Simulation summary

formula	symmetry	system	method	remark	⟨d(Al–O)⟩ over 3 O neighbors of the defect Al [angstrom]
α-quartz silica	-	substitutional aluminum on the silicon site next to a missing oxygen atom (AlSi–VO), q = +1, point group C1	HSE06 at r²SCAN's lattice	-	1.672
beta-Ga2O3	C2/m	Al on Ga's site next to interstitial Ga, charge +1, at a 4-fold site of Ga, Cs symmetry	PBEsol at r²SCAN's lattice	the structure may be metastable in r2SCAN	1.750
IGZO	P2/m, No. 10	substitutional aluminum on the gallium site (AlGa), Ga and Zn arranged in rows, Cs-symmetric defect in the 0 charge state	RPBE at r²SCAN's lattice	-	1.815